Calculations on a CuInP2S6-type monolayer of CuBiP2Se6 in its polar form (the polar form is taken with its dipole pointing up, in an applied vertical field D/ε0, positive upward, atoms held fixed, steps are vacuum above minus below, without the applied field's own drop) with LDA (remark: not checked against measurements) yield a ΔV at D/ε0 = 2 V/nm of 1452.7 mV.